Simulation summary

r2SCAN ΔSCF on r2SCAN+rVV10 geometries run on fluorinated monoclinic HfO2(001) surface with 7.6 bridging F atoms per nm², F atom (in F5Mo; bonded to Mo; F-Mo 1.81 Å; one of 3 alike) of reacted MoF6 (split into F5Mo (on Hf and O) and F (on Hf)), surface coverage 0.95 nm⁻² (remark: not checked against measurements; one of several forms of this termination; the surface is metastable, as it has a lower form; other products may be lower) finished: initial-state part of the F 1s shift (relative to F bonded to Mo in gaseous MoF6) = 0.03 eV
r2SCAN ΔSCF on r2SCAN+rVV10 geometries run on bare monoclinic ZrO2(-111), F atom (bonded to Xe, and to Zr of the surface) of intact adsorbed XeF2, coverage 0.75 per nm² (remark: not checked against measurements; at best metastable, as a reacted form is lower) finished: initial-state part of the F 1s shift (relative to F bonded to Xe in gaseous XeF2) = 0.93 eV
r2SCAN ΔSCF on r2SCAN+rVV10 geometries run on bare, distorted (100) surface of cubic TaN, F atom (bonded to C; one of 2 alike) of intact adsorbed CHF3, surface coverage 0.65 nm⁻² (remark: not checked against measurements; the thin slab distorts; the surface is metastable, as it has a lower form; the slab is probably too thin, so it may be 0.4 eV off) finished: initial-state part of the F 1s shift (relative to F bonded to C in gaseous CHF3, after adding the adsorbate-free surface's work function) = 0.70 eV